NbMo$_2$CN$_2$ (#156), (11$\bar{2}$0)-oriented surface, 7.3 Å film by DFT (r2SCAN) -> work function 4.34 eV
YNbSe4 (P2/m), sheet, 3 layers by DFT (LDA) -> work function 5.92 eV